Y2MgAg3 in P-3m1; phonons alone in PBEsol, at 300 K; electron λ_mfp(300 K) 2.74 nm
Ba2CaGe2N2 in #11; phonons alone in PBEsol, at 300 K; electron λ_mfp(300 K) 9.7 nm
Ir5Pt4 in #139; the Boltzmann equation for a metal (on r2SCAN's electron-phonon coupling, with PBEsol's spin-orbit correction); electron λ_mfp(300 K) 3.2 nm; intrinsic (phonon-limited) resistivity ρ at room temperature 22.96 μΩ cm; r2SCAN square-wire resistivity ρ (w = 8 nm, T = 300 K, any SOC correction included) 28.8 μΩ cm; electron transport relaxation time τtr at room temperature (Drude model, r2SCAN, incl. any SOC correction) 7.5 fs; resistivity anisotropy ρ_max/ρ_min (r2SCAN, with any spin-orbit correction) 1.12; r2SCAN electron-phonon resistivity at room temperature in the lowest-resistivity direction, including any SOC correction 21.36 μΩ cm
Nb3SiC in #63; phonons alone in PBEsol, at 300 K; electron λ_mfp(300 K) 5.1 nm
LaNi2GeAs in #129; phonons alone in PBEsol, at 300 K; electron λ_mfp(300 K) 7.0 nm
Ti2Ta3Mo4 in #164; the Boltzmann equation for a metal (on r2SCAN's electron-phonon coupling, with PBEsol's spin-orbit correction); electron λ_mfp(300 K) 3.1 nm; intrinsic (phonon-limited) resistivity ρ at room temperature 32.86 μΩ cm; r2SCAN square-wire resistivity ρ (w = 8 nm, T = 300 K, any SOC correction included) 38.7 μΩ cm; electron transport relaxation time τtr at room temperature (Drude model, r2SCAN, incl. any SOC correction) 6.4 fs; resistivity anisotropy ρ_max/ρ_min (r2SCAN, with any spin-orbit correction) 1.16; r2SCAN electron-phonon resistivity at room temperature in the lowest-resistivity direction, including any SOC correction 29.86 μΩ cm
La3AlO in #221; phonons alone in r2SCAN, at 300 K; electron λ_mfp(300 K) 7.9 nm; intrinsic (phonon-limited) resistivity ρ at room temperature 24.58 μΩ cm
YTe3 (yttrium tritelluride) in #63; phonons alone in PBEsol, at 300 K; electron λ_mfp(300 K) 11.8 nm
SrGaGe in #194; phonons alone in PBEsol, at 300 K; electron λ_mfp(300 K) 2.8 nm
Zr3N in #167; phonons alone in r2SCAN, at 300 K; electron λ_mfp(300 K) 2.6 nm; intrinsic (phonon-limited) resistivity ρ at room temperature 65.48 μΩ cm
TiVP in #62; phonons alone in PBEsol, at 300 K; electron λ_mfp(300 K) 6.0 nm
MoPt2Si3 in Pmc21; phonons alone in PBEsol, at 300 K; electron λ_mfp(300 K) 12.5 nm